Calculated properties

one-shot HSE06 on r²SCAN+rVV10 orbitals and geometries predicts that a free-standing (010) film of 6 cation layers cut from polar orthorhombic (Pca21) ZrO2 (polar axis c, with 2 HCl taken up on each face per 27 Å² cell) (remark: this method missed its lab check; sensitive to the arrangement of H; the k-mesh can miss a band edge) has an ionization energy from the bulk VBM averaged over both surfaces of 9.48 eV.
r²SCAN+rVV10 predicts that an M-phase (P21/c) Hf0.5Zr0.5O2 (001) film with 4 layers of metal ions and vacuum on both sides (Hf and Zr in alternate planes, bare) (remark: the same calculation in HSE06 missed its lab check; the k-mesh can miss a band edge) has an IE from the bulk valence band edge (higher-E_vac face) of 7.74 eV and a bulk-referenced ionization potential on the side with the lower vacuum level of 7.69 eV.
one-shot HSE06 on r²SCAN+rVV10 orbitals and geometries gives a free-standing (010) slab of polar orthorhombic (Pca21) HfO2 with 6 cation layers (polar axis c, with 1 × (3 O replaced by 2 N) on each face per 26 Å² cell) (remark: not checked against measurements; the k-mesh can miss a band edge) an ionization energy averaged over both surfaces of 7.19 eV, an electron affinity averaged over both surfaces of 2.95 eV and a calculated band gap E_g (counting any surface states) of 4.2 eV.